Simulation summary

According to GGA-PBE, a (001) film of NiGe (thickness ≈ 9 Å, Si substituted for the outermost Ge) has a WF of 4.38 eV.